Formula & Case & Functional & Remark & Lower limit of log10 of the uptake rate on Cl-terminated SiGe over that on SiO2 (400 °C) & Lower limit of log10 of the uptake rate on Cl-terminated SiGe over that on SiO2 (500 °C) & Lower limit of log10 of the uptake rate on Cl-terminated SiGe over that on SiO2 (600 °C) & Upper limit of log10 of the uptake rate on Cl-terminated SiGe over that on SiO2 (400 °C) & Upper limit of log10 of the uptake rate on Cl-terminated SiGe over that on SiO2 (500 °C) & Upper limit of log10 of the uptake rate on Cl-terminated SiGe over that on SiO2 (600 °C) \\
\hline
Si0.5Ge0.5(100)-(2×1), with one Cl on each dimer atom versus amorphous SiO2 with 4.1 OH per nm² & initial uptake of SiH4 with no inhibitor, precursor at 10 Pa & transition-state theory on HSE06-D3(BJ)//r²SCAN+rVV10 (no better than guessing on published processes) & r2SCAN+rVV10 missed its lab check on sticking probabilities; first steps on ideal surfaces, not a film's selectivity; one patch of a glass that a learned potential made; the limits are for a further step that takes 1 s or no time; the slab has a lower form; this approach missed its lab check on selectivity & -6.6 & -7.4 & -8.1 & 0.9 & 0.9 & 0.9 \\